Relaxed structures from a DFT study of interstitial O next to interstitial O in HfO2 (Pca21); at a 3-fold site of O

They can include metastable forms, forms that only their symmetry keeps from distorting, and reference structures, such as a clean host or a free molecule. Many lattices were held, and may come from another functional. Learned potentials proposed many of the starting structures, and made any amorphous part.

A supercell with the defect (32 Hf and 66 O atoms, charge -4), relaxed in r2SCAN:
98
Lattice="10.4922 0 0 0 5.0301 10.1176 5.2461 -10.0602 0" pbc="T T T"
Hf 10.568 -8.855 0.01
Hf 10.679 -3.918 0.005
Hf 5.383 -3.843 0.022
Hf 7.995 -1.189 0.036
Hf 2.752 -1.13 0
Hf 13.454 -6.277 0.147
Hf 5.601 -8.661 0.159
O 4.976 -6.779 0.601
O 7.483 -7.999 0.771
O 6.722 -5.141 1.244
O 9.295 -4.972 1.243
O 1.315 -0.255 1.247
O 9.247 0.319 1.198
O 11.936 -5.239 1.26
O 3.972 -4.657 1.334
O 6.628 -0.168 1.285
O 4.016 0.181 1.273
O 5.991 -2.826 1.799
O 3.283 -2.092 1.833
O 8.614 -2.146 1.835
O 11.031 -7.917 1.924
O 11.167 -2.902 1.851
O 13.616 -7.075 2.144
Hf 7.776 -3.883 2.51
Hf 12.941 -3.822 2.532
Hf 5.083 -1.155 2.508
Hf 10.342 -1.111 2.488
O 5.756 -8.159 2.635
Hf 5.051 -6.242 2.586
Hf 7.661 1.165 2.567
Hf 10.369 -6.157 2.654
Hf 2.464 1.257 2.651
O 8.478 -6.935 2.829
O 6.527 -5.248 3.739
O 11.767 -5.189 3.836
O 3.849 -4.848 3.792
O 9.218 -4.681 3.824
O 1.312 -0.266 3.785
O 6.493 -0.209 3.805
O 9.093 0.182 3.752
O 3.952 0.265 3.815
O 4.542 -2.19 4.232
O 7.217 -2.875 4.251
O 12.448 -2.859 4.373
O 9.872 -2.098 4.371
O 7.239 2.112 4.451
O 15.093 -7.076 4.588
O 10.051 -7.045 4.696
O 2.075 1.977 4.752
Hf 5.419 -3.913 4.942
Hf 8.149 -6.26 4.981
Hf 8.067 -1.197 5.033
Hf 2.846 -1.129 5.022
Hf 10.696 1.195 5.003
Hf 13.293 -6.173 5.119
Hf 10.725 -3.799 5.126
Hf 5.465 1.158 5.143
O 6.667 -5.282 6.252
O 9.279 -4.828 6.316
O 14.577 -4.803 6.326
O 6.716 -0.187 6.324
O 11.889 -0.23 6.315
O 9.294 0.205 6.276
O 11.939 -5.187 6.385
O 4.069 0.185 6.366
O 5.998 -2.824 6.514
O 3.327 -2.15 6.701
O 8.639 -2.203 6.779
O 8.562 2.867 6.9
O 11.228 -2.851 6.987
O 11.15 2.09 6.992
O 5.95 2.158 6.978
O 3.313 2.896 6.988
Hf 7.634 -3.874 7.449
Hf 10.321 -6.171 7.584
Hf 15.554 -6.222 7.615
Hf 5.142 -1.368 7.629
Hf 10.322 -1.132 7.567
Hf 2.452 1.146 7.581
Hf 7.708 1.192 7.579
Hf 13.065 -3.735 7.743
O 14.121 -5.165 8.733
O 6.78 -2.447 8.732
O 6.414 -5.074 8.826
O 8.987 -4.781 8.841
O 4.223 -2.783 8.8
O 11.696 -0.197 8.841
O 6.403 -0.065 8.823
O 9.065 0.196 8.818
O 11.588 -5.153 8.902
O 3.845 0.061 8.893
O 9.674 -2.155 9.403
O 1.949 2.159 9.435
O 7.171 2.182 9.42
O 4.539 2.898 9.446
O 9.833 2.819 9.475
O 12.353 -2.837 9.606
Hf 7.858 -1.178 9.992

A supercell with the defect (32 Hf and 66 O atoms, charge -4), relaxed in HSE06:
98
Lattice="10.4922 0 0 0 5.0301 10.1176 5.2461 -10.0602 0" pbc="T T T"
Hf 10.564 -8.847 0.015
Hf 10.678 -3.912 0.018
Hf 5.386 -3.843 0.028
Hf 7.995 -1.194 0.044
Hf 2.755 -1.135 0.013
Hf 5.617 -8.649 0.185
Hf 13.464 -6.286 0.157
O 4.989 -6.762 0.597
O 7.506 -7.995 0.771
O 6.743 -5.12 1.232
O 9.311 -4.98 1.248
O 9.261 0.301 1.192
O 11.954 -5.227 1.259
O 3.984 -4.662 1.345
O 1.33 -0.252 1.259
O 6.64 -0.158 1.288
O 4.031 0.17 1.275
O 11.181 -2.893 1.845
O 6 -2.811 1.784
O 8.628 -2.158 1.825
O 3.295 -2.103 1.825
O 11.033 -7.907 1.91
O 13.624 -7.093 2.125
Hf 7.778 -3.88 2.517
Hf 12.947 -3.822 2.537
Hf 5.086 -1.159 2.515
Hf 10.348 -1.112 2.494
O 5.761 -8.156 2.588
Hf 5.046 -6.246 2.588
Hf 7.661 1.162 2.577
Hf 10.368 -6.161 2.663
Hf 2.462 1.267 2.657
O 8.483 -6.933 2.835
O 6.514 -5.237 3.733
O 11.762 -5.182 3.837
O 3.842 -4.857 3.799
O 9.211 -4.686 3.83
O 1.302 -0.254 3.797
O 6.484 -0.201 3.807
O 9.086 0.174 3.752
O 3.94 0.255 3.821
O 7.209 -2.864 4.241
O 4.537 -2.199 4.225
O 12.442 -2.85 4.366
O 9.865 -2.106 4.364
O 7.227 2.122 4.434
O 15.08 -7.098 4.557
O 10.047 -7.053 4.69
O 2.056 1.994 4.727
Hf 8.154 -6.263 4.983
Hf 5.419 -3.912 4.95
Hf 8.069 -1.202 5.04
Hf 2.845 -1.133 5.033
Hf 10.698 1.196 5.02
Hf 13.296 -6.178 5.126
Hf 10.726 -3.798 5.128
Hf 5.464 1.157 5.152
O 6.686 -5.266 6.251
O 9.293 -4.834 6.324
O 14.597 -4.825 6.322
O 6.732 -0.17 6.319
O 11.908 -0.22 6.325
O 9.311 0.189 6.28
O 11.95 -5.177 6.387
O 4.08 0.171 6.373
O 6.002 -2.817 6.515
O 3.338 -2.168 6.699
O 8.636 -2.21 6.774
O 8.575 2.85 6.883
O 11.231 -2.838 6.97
O 11.16 2.104 6.977
O 5.959 2.169 6.966
O 3.32 2.883 6.971
Hf 7.635 -3.874 7.459
Hf 10.318 -6.176 7.591
Hf 15.551 -6.224 7.627
Hf 5.136 -1.385 7.643
Hf 10.321 -1.135 7.574
Hf 2.451 1.15 7.594
Hf 7.704 1.197 7.585
Hf 13.054 -3.732 7.753
O 14.085 -5.189 8.713
O 6.774 -2.447 8.739
O 6.395 -5.063 8.833
O 8.971 -4.795 8.846
O 4.219 -2.793 8.816
O 11.667 -0.17 8.836
O 6.392 -0.06 8.819
O 9.047 0.188 8.82
O 11.564 -5.137 8.904
O 3.829 0.05 8.9
O 9.665 -2.163 9.386
O 1.941 2.173 9.427
O 7.161 2.194 9.406
O 4.531 2.884 9.433
O 9.825 2.811 9.465
O 12.34 -2.818 9.584
Hf 7.855 -1.175 9.987

A supercell with the defect (32 Hf and 66 O atoms, charge -4), relaxed in PBEsol:
98
Lattice="10.4922 0 0 0 5.0301 10.1176 5.2461 -10.0602 0" pbc="T T T"
Hf 10.566 -8.858 0.008
Hf 10.679 -3.92 0.003
Hf 5.383 -3.845 0.019
Hf 7.994 -1.191 0.033
Hf 13.462 -6.283 0.142
Hf 5.607 -8.658 0.169
O 4.981 -6.772 0.6
O 7.49 -7.995 0.774
O 6.72 -5.145 1.249
O 9.294 -4.973 1.248
O 9.247 0.316 1.203
O 11.936 -5.239 1.263
O 3.973 -4.658 1.338
O 1.32 -0.253 1.253
O 6.625 -0.17 1.287
O 4.013 0.183 1.278
O 11.166 -2.899 1.845
O 5.992 -2.83 1.799
O 3.285 -2.093 1.828
O 8.614 -2.146 1.834
O 11.032 -7.919 1.92
O 13.617 -7.076 2.138
Hf 7.777 -3.885 2.509
Hf 12.937 -3.822 2.528
Hf 5.081 -1.157 2.505
Hf 10.338 -1.107 2.485
O 5.753 -8.161 2.625
Hf 5.05 -6.236 2.586
Hf 7.659 1.165 2.564
Hf 10.371 -6.157 2.655
Hf 2.462 1.255 2.655
O 8.479 -6.934 2.839
O 6.53 -5.25 3.743
O 11.767 -5.187 3.84
O 3.847 -4.848 3.794
O 9.218 -4.679 3.828
O 1.31 -0.266 3.789
O 6.494 -0.21 3.807
O 9.092 0.183 3.757
O 3.954 0.264 3.819
O 4.541 -2.191 4.232
O 7.215 -2.878 4.254
O 12.448 -2.858 4.371
O 9.871 -2.097 4.368
O 7.239 2.112 4.447
O 15.092 -7.078 4.58
O 10.058 -7.042 4.698
O 2.073 1.976 4.747
Hf 5.419 -3.916 4.94
Hf 8.153 -6.26 4.98
Hf 8.067 -1.197 5.032
Hf 2.848 -1.127 5.021
Hf 10.696 1.193 5.004
Hf 13.294 -6.173 5.118
Hf 10.726 -3.798 5.124
Hf 5.467 1.156 5.142
O 6.664 -5.284 6.256
O 9.276 -4.826 6.319
O 14.577 -4.803 6.329
O 6.714 -0.188 6.325
O 11.887 -0.233 6.319
O 9.292 0.206 6.281
O 11.939 -5.187 6.39
O 4.068 0.183 6.371
O 5.995 -2.827 6.52
O 3.327 -2.151 6.704
O 8.635 -2.199 6.783
O 8.564 2.869 6.899
O 11.225 -2.854 6.984
O 11.15 2.089 6.985
O 5.952 2.156 6.977
O 3.315 2.895 6.982
Hf 7.63 -3.877 7.448
Hf 10.321 -6.171 7.58
Hf 15.556 -6.22 7.614
Hf 5.137 -1.369 7.631
Hf 10.321 -1.132 7.568
Hf 2.45 1.144 7.579
Hf 7.71 1.19 7.576
Hf 13.059 -3.735 7.744
O 14.128 -5.157 8.738
O 6.769 -2.452 8.737
O 6.419 -5.074 8.833
O 8.992 -4.781 8.843
O 4.211 -2.773 8.812
O 11.699 -0.199 8.844
O 6.407 -0.069 8.823
O 9.069 0.2 8.824
O 11.593 -5.16 8.906
O 3.848 0.069 8.896
O 9.672 -2.155 9.399
O 1.946 2.16 9.428
O 7.171 2.176 9.418
O 4.54 2.9 9.443
O 9.83 2.822 9.472
O 12.346 -2.838 9.602
Hf 7.857 -1.175 9.99
Hf 2.752 3.902 10.113

A supercell with the defect (32 Hf and 66 O atoms, charge -4), relaxed in RPBE:
98
Lattice="10.4922 0 0 0 5.0301 10.1176 5.2461 -10.0602 0" pbc="T T T"
Hf 10.579 -8.87 0
Hf 5.384 -3.836 0.015
Hf 8.013 -1.177 0.014
Hf 5.552 -8.705 0.083
Hf 13.469 -6.279 0.132
O 4.971 -6.83 0.631
O 7.425 -8.022 0.769
O 9.271 -4.964 1.233
O 1.278 -0.271 1.219
O 9.224 0.352 1.219
O 11.911 -5.262 1.251
O 6.695 -5.168 1.256
O 3.959 -4.658 1.315
O 6.613 -0.188 1.273
O 3.991 0.194 1.264
O 5.969 -2.855 1.83
O 3.259 -2.079 1.844
O 8.587 -2.121 1.844
O 11.136 -2.925 1.862
O 11.017 -7.945 1.954
O 13.599 -7.046 2.192
Hf 7.773 -3.885 2.496
Hf 12.928 -3.828 2.514
Hf 5.077 -1.154 2.492
Hf 10.331 -1.115 2.483
Hf 5.059 -6.246 2.599
Hf 10.366 -6.155 2.635
Hf 2.456 1.242 2.641
Hf 7.659 1.169 2.555
O 5.747 -8.164 2.761
O 8.464 -6.941 2.819
O 6.546 -5.261 3.745
O 11.773 -5.201 3.826
O 3.855 -4.834 3.781
O 9.228 -4.671 3.81
O 1.327 -0.291 3.764
O 6.501 -0.219 3.797
O 9.097 0.19 3.757
O 3.969 0.28 3.799
O 4.552 -2.173 4.24
O 7.229 -2.89 4.267
O 12.458 -2.876 4.379
O 9.882 -2.084 4.387
O 7.264 2.091 4.49
O 10.064 -7.023 4.709
O 15.121 -7.028 4.676
O 2.121 1.939 4.818
Hf 5.418 -3.912 4.928
Hf 8.143 -6.261 4.979
Hf 8.063 -1.19 5.027
Hf 2.846 -1.125 5
Hf 10.7 1.2 4.99
Hf 13.284 -6.167 5.113
Hf 10.725 -3.8 5.117
Hf 5.464 1.165 5.126
O 6.641 -5.299 6.246
O 9.26 -4.817 6.299
O 14.545 -4.767 6.335
O 11.859 -0.25 6.298
O 6.692 -0.202 6.323
O 9.269 0.235 6.275
O 11.922 -5.193 6.375
O 4.055 0.203 6.353
O 5.984 -2.83 6.515
O 3.305 -2.127 6.696
O 8.637 -2.184 6.793
O 11.214 -2.875 7.02
O 5.929 2.139 7.004
O 11.13 2.063 7.03
O 3.296 2.926 7.03
O 8.524 2.916 6.957
Hf 7.635 -3.875 7.429
Hf 10.327 -6.163 7.574
Hf 15.559 -6.22 7.587
Hf 5.14 -1.329 7.595
Hf 10.322 -1.127 7.561
Hf 2.451 1.143 7.563
Hf 7.712 1.19 7.576
Hf 13.076 -3.731 7.731
O 6.769 -2.459 8.719
O 6.464 -5.107 8.802
O 14.235 -5.077 8.796
O 9.025 -4.756 8.827
O 4.191 -2.708 8.793
O 11.733 -0.234 8.838
O 6.417 -0.074 8.826
O 9.084 0.203 8.818
O 11.651 -5.179 8.887
O 3.868 0.088 8.881
O 9.68 -2.146 9.444
O 1.969 2.132 9.456
O 7.194 2.161 9.453
O 9.848 2.839 9.487
O 4.565 2.934 9.473
O 12.364 -2.863 9.648
Hf 7.849 -1.198 10.004
Hf 10.68 1.101 10.103
Hf 2.752 3.905 10.094
